Simulation summary

rev-vdW-DF2 run on In2B3P5 (Fmm2), at 0.5 GPa finished: density of states within about 0.2 eV of the Fermi level = 0.080 states/eV per atom
vdW-DF-cx run on Zn2SnGeO6 (R3) (remark: doubtful) finished: hole mass (harmonic mean over directions) = 2.523 m_e
GFN1-xTB (tight binding) run on TiSi4C5 (R3m) finished: computed band gap = 0.62 eV
Stillinger-Weber (force field) run on Zn7S4Se3 (R3m) finished: elastic constant C44 = 29.32 GPa
MACE-MPA-0+D3(BJ) (machine-learned potential) run on Hf3Zr2Se10 (P-3m1) finished: shear modulus (Hill average) = 24.78 GPa, Young's modulus (Hill average) = 58.55 GPa, elastic constant C11 = 111.7 GPa, elastic constant C12 = 13.76 GPa, elastic constant C13 = 5.35 GPa, elastic constant C33 = 39.16 GPa
r2SCAN run on PdMoTe4 (P-3m1), pressurized to 2 GPa finished: computed band gap = 0.00 eV
SevenNet-0 (machine-learned potential) run on Ge3Sb2Se3Te3 (C2/m) finished: lowest optical phonon at the zone centre (negative if imaginary) = -119.0 cm⁻¹
PBE+D3(BJ) run on In2SeS (R3m), +1.5% biaxial strain in the (0001) plane, other dimensions held finished: energy relative to the unstrained cell = 3.457 meV/atom, mean in-plane stress, positive in tension = 1.300 GPa
revPBE run on Pt2PdRuSi4 (Pm) finished: density of states within about 0.2 eV of the Fermi level = 0.369 states/eV per atom
PBE+D3(BJ) run on HfTiVTe6 (P3m1), lattice parameters set to HfZrVTe6 values finished: mean distance to the nearest neighbour = 2.784 Å, mean distance from the Ti site to its 6 nearest neighbours = 2.769 Å
PBEsol run on Co5Cu (P-62m) finished: net magnetic moment = 1.36 μB/atom
MACE-MPA-0 (machine-learned potential) run on W2AlC (P6_3/mmc) finished: volume = 13.2 Å³/atom
PBEsol run on HfTi3O8 (Immm), +3.6% equibiaxial strain in (001) finished: computed smallest direct gap = 1.878 eV
LDA run on NbZr3Si4 (Pmmm) finished: computed band gap = 0.00 eV
SevenNet-l3i5 (machine-learned potential) run on β-tin(IV) nitride finished: transverse speed of sound in a polycrystal = 2.531 km/s, elastic Debye temperature = 326.9 K
PBEsol run on manganese disulfide (MnS2) (Pa-3) finished: density of states within about 0.4 eV of the Fermi level = 0.636 states/eV per atom, spin polarisation near the Fermi level = -94.63 %, largest spin moment on one atom = 1.097 μB; vs experiment: MnS2 (pyrite, Pa-3): ordered moment 5 μB (for Mn)
PBE run on tungsten(VI) oxide (WO3) (P-42_1m), +1.5% equibiaxial strain in (001) finished: strain normal to the (001) plane = -2.223 %
PET-OMat-S (machine-learned potential) run on CaHfNi4Si4 (C2/m) finished: lowest optical phonon at the zone centre (negative if imaginary) = 100.5 cm⁻¹
vdW-DF run on Mg2AsI (R3m) finished: lowest optical phonon at the zone centre (negative if imaginary) = 32.50 cm⁻¹
MACE-MPA-0 (machine-learned potential) run on Co3Cu4Pt (P3m1), +0.8% equibiaxial strain in (0001) finished: volume = 12.4 Å³/atom
GW (G₀W₀@LDA) run on cubic PbTiO3 (Pm-3m) finished: computed band gap = 2.81 eV
PET-OMAD-S (machine-learned potential) run on SnHgSeTe (R3m) finished: elastic constant C44 = 12.94 GPa, Poisson's ratio (Hill average) = 0.394, longitudinal speed of sound in a polycrystal = 2.953 km/s, transverse speed of sound in a polycrystal = 1.237 km/s, elastic Debye temperature = 139.9 K
PBE+D3(BJ) run on InVP2Br2 (P-6m2), uniaxial ε_[1-100] = -3%, ε⊥ = 0 finished: density of states within about 0.2 eV of the Fermi level = 0.564 states/eV per atom, energy relative to the unstrained cell = 5.486 meV/atom, uniaxial stress, positive in tension = -2.537 GPa
SevenNet-0 (machine-learned potential) run on HfV2TiSi8 (Cm) (remark: doubtful: it relaxed to a cell whose proportions differ from the given one's by over 8%) finished: shear modulus (Hill average) = 33.37 GPa, Young's modulus (Hill average) = 92.14 GPa, Poisson's ratio (Hill average) = 0.380, longitudinal speed of sound in a polycrystal = 5.657 km/s, transverse speed of sound in a polycrystal = 2.486 km/s, elastic Debye temperature = 345.3 K